{"formula": "CdF2", "case": "sheet, uniaxially strained by +0.8% along a shortest lattice vector", "xc": "RPBE", "CBM depth below vacuum [eV]": 4.62}
{"formula": "Al2PAs", "sg": "P3m1", "xc": "PBE", "average electron effective mass [m_e]": 0.33}
{"formula": "Y2CaS4", "sg": "Fd-3m", "xc": "LAK", "remark": "doubtful: it includes the strain energy of another functional's geometry", "formation energy [eV per atom]": -2.43}
{"formula": "Sr2HfTiO6", "sg": "Fm-3m", "case": "+2% biaxial strain in the (001) plane, other dimensions held", "xc": "PBEsol", "⟨dNN⟩ [Å]": 2.155, "shortest Sr nearest-neighbour distance [Å]": 2.855, "longest Sr–X distance (X = first-shell neighbor) [Å]": 2.883}
{"formula": "spinel Cr2FeS4", "sg": "Fd-3m, No. 227", "case": "-1% (001) biaxial strain", "xc": "PET-OMat-S (machine-learned potential)", "remark": "not the ground state", "E_strain [meV atom⁻¹]": 1.308, "average in-plane stress (σxx + σyy)/2 (tensile > 0) [GPa]": -1.231}
{"formula": "galena (PbS)", "sg": "Fm-3m, No. 225", "case": "+3% uniaxial deformation along [110]", "xc": "PBEsol", "calculated Eg [eV]": 0.00, "experiment": "unstrained PbS (NaCl type, Fm-3m): band gap 0.42 eV (300 K, direct)"}
{"formula": "tetragonal CaNa2SiO4", "sg": "I-42m, No. 121", "xc": "SevenNet-0 (machine-learned potential)", "lowest Γ-point phonon frequency excluding acoustic modes (imaginary reported as negative) [cm⁻¹]": 93.52}
{"formula": "trigonal Cd2BaP2", "sg": "P-3m1, No. 164", "case": "-0.8% (0001) biaxial strain", "xc": "PBE", "remark": "doubtful", "ε(0)": 23.7}